Simulation summary

Si(100)-(2×1) surface with mixed OH/H termination, one of each per dimer and all OH on the same side of the row, versus an amorphous SiO$_{2}$ surface with 4.1 OH per nm², initial uptake of methoxo(methyl)bis(methylcyclopentadienyl)hafnium with no inhibitor, precursor gas at 10 Pa by transition-state theory on rev-vdW-DF2//r2SCAN+rVV10 (no better than guessing on published processes) (remark: this method missed its lab check on sticking probabilities; first steps on ideal surfaces, not a film's selectivity; one patch of a glass that a learned potential made; the reference surface relaxed to a lower form; the slab has a lower form; this approach missed its lab check on selectivity) => log10 uptake-rate selectivity of hydroxylated Si over SiO$_{2}$ at 150 °C -3.2, log10 uptake-rate selectivity of hydroxylated Si over SiO$_{2}$ at 250 °C -3.3, log10 uptake-rate selectivity of hydroxylated Si over SiO$_{2}$ at 350 °C -3.0